{"formula": "D03 Fe3Co", "sg": "Fm-3m", "case": "interstitial C", "xc": "DFT-r2SCAN", "binding energy of one added C atom [eV]": -1.36, "volume that one added C atom takes up [Å³]": 6.6, "change of the cell's net moment with one C atom added [μB]": -0.44}
{"formula": "MnP-type iridium monosilicide", "sg": "#62", "case": "interstitial C (C_i)", "xc": "DFT-r2SCAN", "binding energy of one added C atom [eV]": -2.28, "volume that one added C atom takes up [Å³]": 13.0, "change of the cell's net moment with one C atom added [μB]": 0.00}
{"formula": "CNbTa", "sg": "#156", "case": "C self-interstitial (C_i)", "xc": "DFT-r2SCAN", "binding energy of one added C atom [eV]": 0.42, "volume that one added C atom takes up [Å³]": 3.5, "change of the cell's net moment with one C atom added [μB]": 0.00}
{"formula": "Ta4N5", "sg": "I4/m", "case": "interstitial C", "xc": "DFT-r2SCAN", "binding energy of one added C atom [eV]": -3.14, "volume that one added C atom takes up [Å³]": 5.4, "change of the cell's net moment with one C atom added [μB]": 0.00}
{"formula": "Ni3Si4", "sg": "#166", "case": "interstitial C (C_i)", "xc": "DFT-r2SCAN", "remark": "with the framework broken", "binding energy of one added C atom [eV]": -1.74}
{"formula": "Hf5ZrN5", "sg": "C2/m", "case": "interstitial C", "xc": "DFT-r2SCAN", "binding energy of one added C atom [eV]": 2.36, "volume that one added C atom takes up [Å³]": 2.0, "change of the cell's net moment with one C atom added [μB]": 0.00}
{"formula": "CoB (cobalt monoboride)", "sg": "#62", "case": "interstitial C (C_i)", "xc": "DFT-r2SCAN", "binding energy of one added C atom [eV]": -4.27, "volume that one added C atom takes up [Å³]": 8.7, "change of the cell's net moment with one C atom added [μB]": 0.00}
{"formula": "Pd4Ti3", "sg": "#63", "case": "interstitial C (C_i)", "xc": "DFT-r2SCAN", "binding energy of one added C atom [eV]": 0.57, "volume that one added C atom takes up [Å³]": 6.5, "change of the cell's net moment with one C atom added [μB]": 0.58}